DFT results

- HfNbRh$_6$ (P4/mmm, No. 123): DFT-r2SCAN theoretical band gap 0.00 eV
- SrHfF$_6$ (R-3m, No. 166): DFT-HSE06 theoretical band gap 9.03 eV
- TiPdCu (I4mm, No. 107): optPBE-vdW theoretical band gap 0.00 eV
- Ti2Ni2Pd (C2/m): SOGGA11 theoretical band gap 0.00 eV
- Sc$_4$SnC$_2$Sb (P-6m2, No. 187): DFT-HSE06 theoretical band gap 0.00 eV
- SrRuGa$_3$ (I4mm, No. 107): DFT-HSE06 theoretical band gap 0.00 eV
- lithium niobate-type magnesium metatitanate, -1.5% axial strain along [0001] at fixed cross-section: DFT-HSE06 theoretical band gap 5.07 eV; vs experiment: unstrained MgTiO3 (geikielite, R-3): band gap 3.7 eV
- Li5H4F (R-3m): DFT-HSE06 theoretical band gap 4.72 eV
- BaMg$_2$O$_3$ (Immm, No. 71), under 4 GPa pressure: DSH theoretical band gap 6.17 eV
- ordered Sr$_{0.5}$Ca$_{0.5}$PbTe$_{0.5}$S$_{1.5}$ (Pm, No. 6): DFT-r2SCAN theoretical band gap 1.97 eV
- LiZnPO$_4$ (lithium zinc phosphate) (I-4, No. 82): DFT-HSE06 theoretical band gap 6.24 eV
- BiSb$_3$S$_4$O$_4$ (Amm2, No. 38): SOGGA theoretical band gap 0.00 eV